Q: What does rigid-ion Morse (force field) give for SnGe3O8 in No. 71 (+2.4% [010] uniaxial strain, lateral dimensions fixed)?
A: The strain-induced change in total energy is 8.034 meV atom⁻¹ and the tension-positive uniaxial stress is 10.26 GPa.

Q: What does LDA give for NaAg2AsS4 in No. 121?
A: The CBM effective mass is 0.18 mₑ.

Q: What does PET-OMat-S (machine-learned potential) give for BaNiSTe in No. 25?
A: The volume per atom is 26.2 Å3/atom.

Q: What does PBEsol give for δ-WN (biaxially strained by +0.8% in the (0001) plane)?
A: The lowest zone-centre optic mode frequency (negative when imaginary) is 471.6 cm^-1.